Simulation summary

formula, symmetry, method, formation enthalpy [eV/atom]
CaPdSn6, "P4/mmm, No. 123", PET-OMAD-S (machine-learned potential), -0.28